TaBiBa₂O₆ (R3̄, #148), cesium incorporated on the barium sublattice, substituted fraction x = 1/8 / r²SCAN (remark: doubtful) / substitution energy 3.7 eV
η-Fe₅Si₃, platinum incorporated on the iron sublattice (15-fold site), substituted fraction x = 1/20 / HSE06 / substitution energy -1.4 eV
zircon-type ScVO4 (I41/amd), Se substituting for V, 1 in 6 / AM05 (remark: doubtful: it includes the strain energy of another functional's geometry) / substitution energy 9.1 eV
Nb₃NaO₈ (Pmmn, #59), tantalum incorporated on the niobium sublattice (4-fold site), substituted fraction x = 1/12 / r2SCAN+D3(BJ) / substitution energy -0.6 eV
wurtzite MgTe (P63mc), Fe substituting for Mg, 1 in 24 / LDA (remark: doubtful: it includes the strain energy of another functional's geometry) / substitution energy 3.2 eV
β-GaSe (P6₃/mmc, #194), nickel incorporated on the selenium sublattice, substituted fraction x = 1/16 / r²SCAN (remark: doubtful: it includes the strain energy of another functional's geometry) / substitution energy 3.3 eV
ordered Ba₀.₅Sr₀.₅MgBi₂ (I4mm, #107), lead incorporated on the bismuth sublattice (site 2 of 3), substituted fraction x = 1/20 / LDA (remark: doubtful: it includes the strain energy of another functional's geometry) / substitution energy 1.0 eV
pyrite-type PdN2 (Pa-3), As substituting for N, 1 in 32 / MACE-MPA-0 (machine-learned potential) / substitution energy 0.1 eV
Au₃Ca₄Sb (I4/mmm, #139), nickel incorporated on the gold sublattice (14-fold site), substituted fraction x = 1/12 / r2SCAN+rVV10 (remark: doubtful: it includes the strain energy of another functional's geometry) / substitution energy 2.2 eV
ordered Cs₀.₅Rb₁.₅CuP (Pm, #6), potassium incorporated on the cesium sublattice, substituted fraction x = 1/4 / rev-vdW-DF2 (remark: doubtful: it includes the strain energy of another functional's geometry) / substitution energy -0.1 eV
MnCo2 (Fd-3m), Fe substituting for Mn, 1 in 8 / HSE06 / substitution energy 0.1 eV
Ti₂NbSi₂C₅ (P3m1, #156), antimony incorporated on the silicon sublattice (site 1 of 2), substituted fraction x = 1/8 / HSE06 / substitution energy 2.8 eV